- monoclinic Ta11OsSi24 (C2), (1 1 0) slab: r2SCAN E_surf 2.04 J m⁻²